Calculated properties

Hf₃ReOs₂N (space group Fd3̄m); r2SCAN; mass per unit volume 16.91 g/cm3; formation energy ΔEcp relative to the most competing phases 67 meV/atom; cohesive energy of the solid 7.74 eV per atom; DOS(EF) 0.75 per eV per atom
BaGa2Te4 (space group P422); r2SCAN+rVV10; mass per unit volume 5.36 g/cm3; formation energy ΔEcp relative to the most competing phases -46 meV/atom; cohesive energy of the solid 3.54 eV per atom
Cd₂PCl (space group Pna2₁); r2SCAN+rVV10; mass per unit volume 4.45 g/cm3; formation energy ΔEcp relative to the most competing phases 56 meV/atom; cohesive energy of the solid 2.45 eV per atom
La₂GaO₂Cl (space group Cmcm); r2SCAN+rVV10; mass per unit volume 5.66 g/cm3; formation energy ΔEcp relative to the most competing phases 53 meV/atom; cohesive energy of the solid 6.02 eV per atom; DOS(EF) 0.11 per eV per atom
AgCu₃I₄ (space group Pmn2₁); r2SCAN; mass per unit volume 5.74 g/cm3; formation energy ΔEcp relative to the most competing phases 23 meV/atom; cohesive energy of the solid 2.66 eV per atom
K₃Cu₃W₂S₇ (space group P2₁); r2SCAN; mass per unit volume 3.78 g/cm3; formation energy ΔEcp relative to the most competing phases 42 meV/atom; cohesive energy of the solid 4.25 eV per atom
Sr3SiO5 (space group I4/mcm); r2SCAN; mass per unit volume 4.83 g/cm3; formation energy ΔEcp relative to the most competing phases 11 meV/atom; cohesive energy of the solid 5.91 eV per atom
CsSc₁₂In₁₁Ta₄Se₃₆ (space group C2/m); r2SCAN+rVV10; mass per unit volume 4.94 g/cm3; formation energy ΔEcp relative to the most competing phases 124 meV/atom; cohesive energy of the solid 4.53 eV per atom